At the r2SCAN on HSE06 geometries level, Pd replacing Sn in rutile SnO2 (space group P42/mnm, tetragonal) (charge +1, spin 1/2, about C2v symmetry, nucleus: O with 1 Pd at 1.95 Å and 2 Sn at 2.27 Å, with the most spin) (remark: in a test radical the isotropic part was over 25% off the all-electron value) shows an isotropic hyperfine parameter a for ¹⁷O of -55.2 MHz and an electron–nuclear dipolar coupling constant T for ¹⁷O (A∥ = A_iso + 2T) of -68.9 MHz.
At the hybrid DFT (HSE06) level, the complex formed by Zr replacing Hf and an O-site vacancy in HfO2 (hafnium oxide) (space group Pca21, orthorhombic) (charge +1, spin 1/2, on the O site with 3 Hf at a mean 2.10 Å, about C1 symmetry, nucleus: O with 4 Hf at 2.09 to 2.34 Å, 4.46 Å from the atom with the most spin) (remark: the electron may be partly the host's own) shows an isotropic hyperfine parameter a for ¹⁷O of -12.9 MHz, an electron–nuclear dipolar coupling constant T for ¹⁷O (A∥ = A_iso + 2T) of -4.03 MHz, an atomic spin population (Voronoi partitioning) of 0.064 electrons, a Ns↑ − Ns↓ in the atom's PAW sphere of 0.001 electrons and a l = 1 component of the spin population in the atom's PAW sphere of 0.016 electrons.
According to DD-PBE0 on HSE06 geometries, the complex formed by B replacing Mg and Li replacing Mg in MgO (magnesium oxide) (space group Fm-3m, cubic) (charge -1, spin 1/2, about Cs symmetry, nucleus: O with 5 Mg at 1.96 to 2.05 Å, 2.75 Å from the atom with the most spin) has an isotropic hyperfine parameter a for ¹⁷O of -44.7 MHz, an electron–nuclear dipolar coupling constant T for ¹⁷O (A∥ = A_iso + 2T) of -4.86 MHz, a ¹⁷O quadrupole coupling constant of 1.63 MHz and an atomic spin population (Voronoi partitioning) of 0.043 electrons.
According to PBEsol on HSE06 geometries, Zn on Al's site next to Zn on Al's site in alpha-Al2O3 (space group R-3c) (charge +1, spin 3/2, about C1 symmetry, nucleus: O with 2 Al at 1.87 to 1.95 Å and 2 Zn at 1.99 to 2.05 Å, with the most spin) (remark: the ground state is unsure) has an isotropic hyperfine parameter a for ¹⁷O of -4.28 MHz, an electron–nuclear dipolar coupling constant T for ¹⁷O (A∥ = A_iso + 2T) of -14.3 MHz, a ¹⁷O quadrupole coupling constant of -5.78 MHz and an atomic spin population (Voronoi partitioning) of 0.349 electrons.
According to DD-PBE0 on HSE06 geometries, vanadium replacing Ti in anatase TiO2 (charge -1, spin 1, about C2v symmetry, nucleus: O with 1 V at 1.93 Å and 2 Ti at 1.94 to 1.95 Å, 1.93 Å from the atom with the most spin) has an isotropic hyperfine parameter a for ¹⁷O of 2.64 MHz, an electron–nuclear dipolar coupling constant T for ¹⁷O (A∥ = A_iso + 2T) of -1.98 MHz, a ¹⁷O quadrupole coupling constant of -0.76 MHz and an atomic spin population (Voronoi partitioning) of -0.006 electrons.
At the hybrid DFT (HSE06) level, the complex formed by Ta replacing Hf and an O-site vacancy in HfZrO4 (hafnium zirconium oxide) (space group Pc, monoclinic) (polar orthorhombic phase, Hf and Zr in alternate (001) planes, charge 0, spin 1/2, on the O site with 2 Hf and 2 Zr at a mean 2.19 Å, about C1 symmetry, nucleus: O with 1 Hf at 2.14 Å, 2 Zr at 2.15 to 2.21 Å and 1 Ta at 2.18 Å, 2.18 Å from the atom with the most spin) shows an isotropic hyperfine parameter a for ¹⁷O of 1.37 MHz, an electron–nuclear dipolar coupling constant T for ¹⁷O (A∥ = A_iso + 2T) of -2.87 MHz, a ¹⁷O quadrupole coupling constant of -2.26 MHz, an EFG asymmetry (Vxx − Vyy)/Vzz of 0.43, an atomic spin population (Voronoi partitioning) of 0.040 electrons and a l = 1 component of the spin population in the atom's PAW sphere of 0.005 electrons.
At the DD-PBE0 on HSE06 geometries level, the complex formed by Fe replacing Ga and Li replacing Ga in beta-Ga2O3 (space group C2/m, monoclinic) (charge +1, spin 3, on the Ga site with 4 O at a mean 1.84 Å and the Ga site with 6 O at a mean 2.00 Å, about C1 symmetry, nucleus: O with 3 Ga at 1.85 to 2.01 Å, 5.79 Å from the atom with the most spin) shows an isotropic hyperfine parameter a for ¹⁷O of -6.59 MHz, an electron–nuclear dipolar coupling constant T for ¹⁷O (A∥ = A_iso + 2T) of -4.35 MHz, a ¹⁷O quadrupole coupling constant of 3.05 MHz and an atomic spin population (Voronoi partitioning) of 0.147 electrons.
At the DD-PBE0 on HSE06 geometries level, the complex formed by F replacing O and a H interstitial defect in alpha-quartz GeO2 (space group P3121, trigonal) (charge +1, spin 1/2, about C1 symmetry, nucleus: O with 2 Ge at 1.75 to 1.76 Å, 1.76 Å from the atom with the most spin) (remark: this charge is never the stable one) shows an isotropic hyperfine parameter a for ¹⁷O of -43.0 MHz, an electron–nuclear dipolar coupling constant T for ¹⁷O (A∥ = A_iso + 2T) of -20.1 MHz, a ¹⁷O quadrupole coupling constant of -6.79 MHz and an atomic spin population (Voronoi partitioning) of 0.108 electrons.
At the hybrid DFT (HSE06) level, Mn replacing Zr in monoclinic ZrO2 (charge +1, spin 2, about C1 symmetry, nucleus: O with 1 Mn at 1.83 Å and 2 Zr at 2.13 to 2.20 Å, 1.83 Å from the atom with the most spin) shows an isotropic hyperfine parameter a for ¹⁷O of -3.03 MHz, an electron–nuclear dipolar coupling constant T for ¹⁷O (A∥ = A_iso + 2T) of -5.18 MHz, a ¹⁷O quadrupole coupling constant of -4.19 MHz, an EFG asymmetry (Vxx − Vyy)/Vzz of 0.25, an atomic spin population (Voronoi partitioning) of 0.099 electrons and a Ns↑ − Ns↓ in the atom's PAW sphere of 0.002 electrons.
According to r2SCAN on HSE06 geometries, Si on La's site next to interstitial O in hexagonal La2O3 (space group P-3m1) (charge +2, spin 1/2, about Cs symmetry, nucleus: O with 1 O at 1.32 Å and 2 La at 2.59 Å, part of the defect and with the most spin) (remark: in a test radical the isotropic part was over 25% off the all-electron value) has an isotropic hyperfine parameter a for ¹⁷O of -72.1 MHz and an electron–nuclear dipolar coupling constant T for ¹⁷O (A∥ = A_iso + 2T) of -92.7 MHz.
According to DD-PBE0 on HSE06 geometries, Hf on Si's site next to S on O's site in α-quartz SiO2 (space group P3221) (charge -1, spin 1/2, about C1 symmetry, nucleus: O with 1 Si at 1.59 Å and 1 Hf at 1.94 Å, 1.94 Å from the atom with the most spin) (remark: this charge is never the stable one) has an isotropic hyperfine parameter a for ¹⁷O of -8.91 MHz, an electron–nuclear dipolar coupling constant T for ¹⁷O (A∥ = A_iso + 2T) of -1.31 MHz, a ¹⁷O quadrupole coupling constant of -2.96 MHz and an atomic spin population (Voronoi partitioning) of 0.014 electrons.
At the r2SCAN on HSE06 geometries level, Mn replacing Ti in tetragonal SrTiO3 (charge 0, spin 3/2, about C1 symmetry, nucleus: O with 1 Mn at 1.94 Å, 1 Ti at 1.94 Å and 3 Sr at 2.67 to 2.78 Å, 1.94 Å from the atom with the most spin) (remark: some of the distortion may be the host's own; its structure isn't quite that of the measured centre; in a test radical the isotropic part was over 25% off the all-electron value) shows an isotropic hyperfine parameter a for ¹⁷O of -0.87 MHz and an electron–nuclear dipolar coupling constant T for ¹⁷O (A∥ = A_iso + 2T) of 1.90 MHz.
According to DD-PBE0 on HSE06 geometries, the complex formed by Li replacing Zn and S replacing O in wurtzite ZnO (charge 0, spin 1/2, about Cs symmetry, nucleus: O with 1 Li at 1.88 Å and 3 Zn at 1.94 to 1.95 Å, 3.17 Å from the atom with the most spin) (remark: this charge is never the stable one) has an isotropic hyperfine parameter a for ¹⁷O of -11.9 MHz, an electron–nuclear dipolar coupling constant T for ¹⁷O (A∥ = A_iso + 2T) of -10.9 MHz, a ¹⁷O quadrupole coupling constant of 2.71 MHz and an atomic spin population (Voronoi partitioning) of 0.064 electrons.
At the DD-PBE0 on HSE06 geometries level, Sc replacing Si in Si2N2O (space group Cmc21, orthorhombic) (charge +1, spin 1, about C1 symmetry, nucleus: O with 2 Si at 1.61 to 1.64 Å, 2.64 Å from the atom with the most spin) shows an isotropic hyperfine parameter a for ¹⁷O of -6.58 MHz, an electron–nuclear dipolar coupling constant T for ¹⁷O (A∥ = A_iso + 2T) of -2.25 MHz, a ¹⁷O quadrupole coupling constant of -5.29 MHz and an atomic spin population (Voronoi partitioning) of 0.023 electrons.
At the DD-PBE0 on HSE06 geometries level, the complex formed by an O-site vacancy and an Y-site vacancy in bixbyite Y2O3 (charge -2, spin 1/2, on the Y site with 6 O at a mean 2.28 Å, about C1 symmetry, nucleus: O with 4 Y at 2.25 to 2.30 Å, 6.26 Å from the atom with the most spin) shows an isotropic hyperfine parameter a for ¹⁷O of -9.79 MHz, an electron–nuclear dipolar coupling constant T for ¹⁷O (A∥ = A_iso + 2T) of -1.60 MHz, a ¹⁷O quadrupole coupling constant of -0.82 MHz and an atomic spin population (Voronoi partitioning) of 0.011 electrons.